Simulation summary

Calculations on Li₂BC₃N₃ (No. 59) with DFT (r2SCAN) yield a net magnetic moment μ of 0.00 Bohr magnetons per atom.
Calculations on Rb₂WS₄ (rubidium tungsten sulfide) (No. 11) with DFT (r2SCAN) yield a net magnetic moment μ of 0.00 Bohr magnetons per atom.
With r2SCAN+rVV10, we obtain for NaCrBr₃ (sodium chromium bromide) (No. 62) a net magnetic moment μ of 0.80 Bohr magnetons per atom.
With DFT (PBE), we obtain for defect chalcopyrite HgAl₂Te₄ a net magnetic moment μ of 0.00 Bohr magnetons per atom.
Calculations on CrBe₄Al intermetallic (No. 156) with DFT (PBEsol) (remark: the magnetic order is undecided) yield a net magnetic moment μ of 0.14 Bohr magnetons per atom.
With DFT (r2SCAN), we obtain for LiAlCr2N4 (Pnnm) a net magnetic moment μ of 0.00 Bohr magnetons per atom.
Calculations on Sr₂As₂O₃Se₂ (No. 5) with DFT (r2SCAN) yield a net magnetic moment μ of 0.00 Bohr magnetons per atom.
Calculations on BeBrF (No. 14) with r2SCAN+rVV10 yield a net magnetic moment μ of 0.00 Bohr magnetons per atom.
Calculations on Cs₂LiScSb₂ (cesium lithium scandium antimonide) (No. 115) with DFT (r2SCAN) yield a net magnetic moment μ of 0.00 Bohr magnetons per atom.
Calculations on Sm₃Ir₄Ga₄ intermetallic (No. 71) with DFT (PBE) (remark: 4f moments left out) yield a net magnetic moment μ of 0.00 Bohr magnetons per atom.
Calculations on FePd6Bi (Fm-3m) with DFT (r2SCAN) yield a net magnetic moment μ of 0.00 Bohr magnetons per atom.
Calculations on N₃S₄Cl (No. 11) with r2SCAN+D4 yield a net magnetic moment μ of 0.00 Bohr magnetons per atom.
Calculations on RbFeF₄ (rubidium iron fluoride) (No. 57) with r2SCAN+rVV10 yield a net magnetic moment μ of 0.00 Bohr magnetons per atom.
Calculations on Ti2TcMn (Fm-3m) with DFT (PBEsol) yield a net magnetic moment μ of 0.00 Bohr magnetons per atom.
Calculations on FeRuP (iron ruthenium phosphide) (No. 62) with DFT (r2SCAN) yield a net magnetic moment μ of 1.00 Bohr magnetons per atom.
Calculations on Li3TlO2 (P4/nmm) with r2SCANh yield a net magnetic moment μ of 0.00 Bohr magnetons per atom.
Calculations on K₂LiLuCl₆ (potassium lithium lutetium chloride) (No. 225) with r2SCAN+rVV10 yield a net magnetic moment μ of 0.00 Bohr magnetons per atom.
With DFT (r2SCAN), we obtain for CaPtAu₄ intermetallic (No. 186) a net magnetic moment μ of 0.00 Bohr magnetons per atom.
Calculations on Si₉Sb (No. 164) with r2SCAN+rVV10 yield a net magnetic moment μ of 0.00 Bohr magnetons per atom.
With DFT (r2SCAN), we obtain for Ca₅Ag₃ intermetallic (No. 140) a net magnetic moment μ of 0.00 Bohr magnetons per atom.
With r2SCAN+rVV10, we obtain for RbBr₇ (rubidium bromide) (No. 166) a net magnetic moment μ of 0.00 Bohr magnetons per atom.
Calculations on Gd₂MgSn₂ intermetallic (No. 127) with DFT (r2SCAN) yield a net magnetic moment μ of 0.00 Bohr magnetons per atom.
With DFT (r2SCAN), we obtain for HfPtGa intermetallic (No. 190) a net magnetic moment μ of 0.00 Bohr magnetons per atom.
With DFT (r2SCAN), we obtain for MoAu₂Al₇ intermetallic (No. 139) a net magnetic moment μ of 0.00 Bohr magnetons per atom.
Calculations on Cs2NaVO4 (Cmc21) with DFT (PBE) yield a net magnetic moment μ of 0.00 Bohr magnetons per atom.
Calculations on Li₂TlGaO₄ (lithium thallium gallium oxide) (No. 121) with DFT (r2SCAN) yield a net magnetic moment μ of 0.00 Bohr magnetons per atom.
Calculations on Sr₇Hg₄Cd₃ intermetallic (No. 123) with DFT (r2SCAN) yield a net magnetic moment μ of 0.00 Bohr magnetons per atom.
With DFT (r2SCAN), we obtain for BaSrTiReO6 (P4/nmm) a net magnetic moment μ of 0.00 Bohr magnetons per atom.
With r2SCAN+U, we obtain for Mn3Sb2O6 (P1) a net magnetic moment μ of 0.45 Bohr magnetons per atom.
Calculations on Li₂Fe₅S₈ (lithium iron sulfide) (No. 3) with DFT (r2SCAN) yield a net magnetic moment μ of 0.00 Bohr magnetons per atom.
With DFT (r2SCAN), we obtain for LiPmF₄ (lithium promethium fluoride) (No. 88) (remark: 4f moments left out) a net magnetic moment μ of 0.00 Bohr magnetons per atom.
Calculations on Au₃Cd intermetallic (No. 221) with DFT (r2SCAN) yield a net magnetic moment μ of 0.00 Bohr magnetons per atom.